r²SCAN ΔSCF on r²SCAN+rVV10 geometries gives a surface Y atom (bonded to 6 O, and to Cl of the adsorbate; 0.9 Å below the adsorbate-free surface's top heavy atom) beside reacted MoO2Cl2 (split into ClMoO2 (on O and Y) and Cl (on Y)) on (111) facet of Y2O3 in the bixbyite structure, hydroxylated to 3.1 bridging OH per nm² (surface concentration Γ = 0.52 nm⁻²) (remark: its lab check passed, but had no case like this; its calibration, in a metal, may not carry over; other products may be lower; less sure for a transition metal in a compound) an E_B(Y 3d5/2) (adsorbate-free surface E_vac = 0, calibrated to one experimental line) of 160.48 eV.